optB88-vdW gives CCl₃F₃Si in C2/m, No. 12 a lowest optical phonon at the zone centre (negative if imaginary) of 31.82 cm⁻¹.
DFT (PBEsol) predicts that PuCoC₂ in Amm2, No. 38 (under biaxial strain of +1.5% in the (001) plane) has a lowest optical phonon at the zone centre (negative if imaginary) of 165.2 cm⁻¹.
SevenNet-0 (machine-learned potential) gives Mo₃Pd in Pm3̄n, No. 223 a lowest optical phonon at the zone centre (negative if imaginary) of 85.16 cm⁻¹.
PET-MAD-S 1.6+D3(BJ) (machine-learned potential) gives Li₈SF₆ in R3̄, No. 148 a lowest optical phonon at the zone centre (negative if imaginary) of 139.1 cm⁻¹.
PET-OMat-S (machine-learned potential) gives V₂WAl in P4₂/mmc, No. 131 a lowest optical phonon at the zone centre (negative if imaginary) of 113.0 cm⁻¹.
SevenNet-0 (machine-learned potential) gives CdZn3SnO6 in R3m a lowest optical phonon at the zone centre (negative if imaginary) of 43.46 cm⁻¹.
DFT (PBEsol) predicts that LiPtSn in F4̄3m, No. 216 has a lowest optical phonon at the zone centre (negative if imaginary) of 158.4 cm⁻¹.
PET-OMat-S (machine-learned potential) gives TiWPd2Si2 in P21/m a lowest optical phonon at the zone centre (negative if imaginary) of 75.05 cm⁻¹.
DFT (PBEsol) predicts that KLiNb₂O₆ in Amm2, No. 38 has a lowest optical phonon at the zone centre (negative if imaginary) of -174.6 cm⁻¹, a mean electronic relative permittivity of 5.251 and a long-wavelength refractive index (mean over directions) of 2.292.
DFT-LDA predicts that Fe₂Co₅Ni in I4/mmm, No. 139 has a lowest optical phonon at the zone centre (negative if imaginary) of 132.3 cm⁻¹.
DFT (PBEsol) gives Sr₅Bi₂OTe in P4/mmm, No. 123 a lowest optical phonon at the zone centre (negative if imaginary) of 35.85 cm⁻¹.
MEAM (force field) gives Cr5Ni in Cmmm a lowest optical phonon at the zone centre (negative if imaginary) of 137.9 cm⁻¹.
SevenNet-l3i5 (machine-learned potential) predicts that Hf₅MoNi₄ in P4/mmm, No. 123 has a lowest optical phonon at the zone centre (negative if imaginary) of 32.21 cm⁻¹.
BEEF-vdW predicts that Al₂Ga₂SSe₅ in P3̄m1, No. 164 has a lowest optical phonon at the zone centre (negative if imaginary) of -182.0 cm⁻¹.
DFT (PBEsol) predicts that Mg₂HgZnS₄ in I4̄2m, No. 121 has a lowest optical phonon at the zone centre (negative if imaginary) of 50.60 cm⁻¹.
DFT (PBEsol) predicts that ZrSiS (zirconium silicon sulfide) in P4/nmm, No. 129 (under biaxial strain of -1% in the (110) plane) has a lowest optical phonon at the zone centre (negative if imaginary) of 132.2 cm⁻¹.